Ba3La2Y2O9 (space group R3) by GGA-PBEsol => Ba₃Y₄O₉–Ba₃La₄O₉ mixing energy (R3 endmembers as reference) -6.978 meV per atom
Ba₃LaY₃O₉ (space group R3) by AM05 (remark: doubtful: it includes the strain energy of another functional's geometry) => Ba₃Y₄O₉–Ba₃La₄O₉ mixing energy (R3 endmembers as reference) 3.530 meV per atom